First-principles data

the elementary step NH₃* + * → NH₂* + H* on Ir(111) was studied in harmonic transition-state theory on r2SCAN+rVV10//rev-vdW-DF2 (remark: the same calculation in rev-vdW-DF2 missed its lab check on barriers), where its log10 of the forward rate constant in s⁻¹ at 200 °C equals -0.3, its log10 of the forward rate constant in s⁻¹ at 300 °C equals 2.0, its log10 of the forward rate constant in s⁻¹ at 400 °C equals 3.6, its base-10 logarithm of the per-site reverse rate constant in s⁻¹ at 300 °C and unit coverages equals 4.0 and its log10 of the reactive sticking probability at 300 °C equals -1.5.
Within r²SCAN, one N atom replacing one O atom in amorphous In-Ga-Zn oxide (In:Ga:Zn atomic ratio 2:2:1) (O site, original bond lengths 1.86 Å (Ga), 2.09 Å (In), 2.23 Å (In)) (remark: a learned potential made the glass; not checked against measurements, and a related check on crystals missed; the RPA puts such levels lower in energy; one site in one model; includes a lasting rearrangement of the glass) is found to have a (+/-) charge transition level below the CBM of 0.78 eV.
the dissociative attachment process e + ZnBrI → Br + ZnI⁻ in the gas phase was studied in PBE0-D3(BJ)//ωB97X-D3(BJ) (remark: not checked against measurements), where its 0 K thermochemical limit for the reaction equals 1.52 eV.
Within rev-vdW-DF2 on r2SCAN+rVV10 geometries, lone Bi atom on a substrate-free h-BN monolayer with a four-atom hole left by taking out one B and its three nearest neighbours (remark: the same calculation in r2SCAN+rVV10 missed its lab check) is found to have a −ΔE_ads at the most stable site, relative to the free atom of 1.25 eV, an E_TS − E_free atom for penetration through the sheet of 1.93 eV, an energy change from an adatom on the pristine sheet to the most stable site of -1.07 eV and an energy change from an adatom on the pristine sheet to the transition state for crossing the sheet of 2.11 eV.
Within ωB97M-V//ωB97X-D3(BJ), the gas-phase dissociation BH3(NCMe)⁺ → BH3⁺ + MeCN (NCMe: acetonitrile) (remark: not checked against measurements) is found to have a fragmentation energy at 0 K of 3.93 eV.
An O atom (bonded to 1 Ga and 2 Zn at 1.80 to 1.95 Å) in amorphous In-Ga-Zn oxide (In:Ga:Zn = 1:1:2) (defect-free, quenched sample 4) was studied in HSE06 on r2SCAN geometries (remark: such values missed their lab check; a learned potential made the glass), where its ¹⁷O QCC (C_Q) equals 5.15 MHz.
Within ωB97M-V//ωB97X-D3(BJ), the gas-phase dissociation Ti(MeCp)I3 → Ti(MeCp)I2 + I (remark: not checked against measurements; far from the other functionals) is found to have a bond dissociation energy at 0 K of 1.91 eV.
An O atom (neighbours In at 2.08 Å (which has 5 O), In at 2.13 Å (5 O), In at 2.38 Å (6 O), In at 2.64 Å (6 O); 3.89 Å from the defect) at an O vacancy (charge 0; the missing O was bonded to 4 In; nearest metals In at 1.8 Å, In at 2.2 Å, In at 2.9 Å, In at 3.0 Å and In at 3.1 Å) in am-In₂O₃ (broadened by 1 eV, energy scale aligned to the experimental peak of ZnO) was studied in r2SCAN with half a core hole (remark: not checked against measurements; a learned potential made the glass; it may ionize in a larger cell; includes a lasting rearrangement of the glass), where its cross section at the 1st of 4 maxima in the O K-edge NEXAFS spectrum equals 1.07 Mb, its O K-edge XAS intensity at the top of peak 2 of 4 (as a cross section) equals 0.83 Mb, its O K-edge NEXAFS cross section at the 3rd of 4 maxima equals 0.73 Mb and its O K-edge XAS peak cross-section (peak 4 of 4) equals 0.49 Mb.
Within PBEsol on r2SCAN+rVV10 geometries, a perovskite cell of 4 SrTiO₃ units with 1 of its titanium atoms replaced by hafnium ((110) film, +2% epitaxial strain, P1 structure, pseudocubic cell with a ≤ b) (remark: this method missed its lab check; for one orientation of the dopants) is found to have an ε_∞,aa of 5.50, a b-axis optical permittivity of 5.48 and a high-frequency dielectric constant along c of 5.34.
Within LAK ΔSCF on r2SCAN geometries, an In atom (with a share of the trapped electrons; neighbours O at 2.20, 2.22 and 2.24 Å; nearest metal Zn at 2.96 Å; 3.88 Å from the defect) at interstitial H (charge -1; as a hydroxyl; nearest metals Zn at 2.3 Å, Ga at 2.3 Å, In at 2.5 Å, Ga at 2.8 Å and In at 2.8 Å) in amorphous InGaZnO4 (cooled at 3 K/ps) (remark: not checked against measurements; a learned potential made the glass; it may ionize in a larger cell; metals trap two of the electrons, and in HSE06 such forms are almost never as stable as charge +1; without the cell's charged background, about 0.2 eV higher per unit of positive charge) is found to have a XPS chemical shift ΔE_b of the In 3d level relative to its mean in the defect-free film of -0.51 eV.
The band of the symmetric C-H stretch of CH2 bonded to two C (one mode per cell) at the reacting site after the step O-H* + Si(nPr)(OMe)3 → O-Si(nPr)(OMe)2* + MeOH on alpha-cristobalite SiO₂ (101) surface carrying 4.9 × 10¹⁴ single silanols/cm² (A_cell = 1.6 nm²) was studied in rev-vdW-DF2 (remark: not checked against measurements; the product may have lower forms), where its IR intensity per cell from the dynamic dipole normal to the surface equals 8.3 km/mol.
the reaction InH₃(py)(g) + e⁻ → InH₃⁻(g) + C5H5N(g) (py: pyridine) was studied in B2GP-PLYP-D3(BJ)//ωB97X-D3(BJ) (remark: not checked against measurements), where its 0 K thermochemical limit for the reaction equals 0.40 eV.
The nearest metal to an H on metal at an O vacancy holding one H (charge -1; with two electrons trapped on metals) in In-Ga-Zn oxide (amorphous, 1:3:6 metal atomic ratio) was studied in r2SCAN ΔSCF (remark: not checked against measurements; a learned potential made the glass; some sites may ionize in a larger cell; most sites are probably less stable than at charge +1), where its Ga 2p binding energy shift scatter (1σ, 6 sites where the selected atom is Ga) equals 0.27 eV.
CaZn₂Al₂ (space group I4/mmm) (r2SCAN lattice parameters and atomic positions) was studied in LAK + Boltzmann transport with a constant relaxation time (remark: the same calculation in r2SCAN missed its lab check on Hall coefficients for a constant mean free path), where its 295 K ordinary Hall coeff. (low field, B along a, − for electrons, + for holes) equals 0.956 ×10⁻¹⁰ m³/C, its low-field ordinary R_H (295 K, H ∥ c) equals 0.413 ×10⁻¹⁰ m³/C and its directionally averaged low-field Hall coefficient R_0 at T = 295 K equals 0.775 ×10⁻¹⁰ m³/C.
solid Nb(NtBu)(NMe2)3 (molecular solid with R3̄ symmetry, 2-formula-unit primitive cell, idealized ordered version of a disordered crystal) was studied in rev-vdW-DF2 (remark: this method missed its lab check on differences between like compounds; probably too high, as the crystal has no thermal expansion or disorder), where its solid-to-vapor entropy change at 1 bar and 298 K equals 218 J/(mol K).
Within HSE06, a boron dopant on a tellurium site in zincblende zinc telluride is found to have a nearest-neighbour B–Zn distance, charge state -1 of 2.07 Å, a B displacement from the ideal lattice site, charge state -1 of 0.23 Å, a nearest-neighbour B–Zn distance, charge state -2 of 2.04 Å, a B displacement from the ideal lattice site, charge state -2 of 0.10 Å, a nearest-neighbour B–Zn distance, charge state -3 of 2.01 Å and a B displacement from the ideal lattice site, charge state -3 of 0.06 Å.